Calculated properties

Formula & Space group & Case & Theory & Remark & Result \\
\hline
monoclinic hafnium dioxide & - & interstitial Al, in the lowest form on its migration path & r2SCAN & not checked against measurements & lowest principal value of the elastic dipole tensor for q = +3, E_F = E_VBM (positive = expansive) -2.7 eV; elastic dipole P_mid (intermediate eigenvalue, positive for outward expansion of the crystal), charge +3, E_F = VBM 9.1 eV; most positive principal value of the elastic dipole tensor for charge state +3, Fermi level pinned at the VBM (positive for an expansive defect) 20.0 eV \\
4H-SiC & P63mc & interstitial Fe, in the lowest form on its migration path & HSE06 & a rival form or path lies close; the supercell may bias an open shell's anisotropy; not checked against measurements & minimum principal component of the elastic dipole tensor for q = 0 (positive = expansive) 12.3 eV; P_2 (q = 0), elastic dipole tensor eigenvalue with P_1 ≤ P_2 ≤ P_3 (positive for expansion) 15.1 eV; largest principal value of the elastic dipole tensor in charge state 0 (positive for lattice expansion) 15.1 eV \\